r2SCAN run on Hf6Zr2N (space group Fm-3m) finished: calculated band gap with SOC = 0.00 eV
r2SCAN run on La2VPt3Si4 (space group P-4m2) finished: calculated band gap with SOC = 0.00 eV